First-principles data

Crystal	Space group	Functional	Result
ordered MoTa₁.₅Nb₀.₅AlC₃	Pm, no. 6	r²SCAN	average bond length from Nb to its 3 closest atoms 2.164 angstrom; average bond length from Ta to its 3 closest atoms 2.194 angstrom
Hf₂Nb₇C₆	P1, no. 1	PBEsol	average bond length from Nb to its 3 closest atoms 2.186 angstrom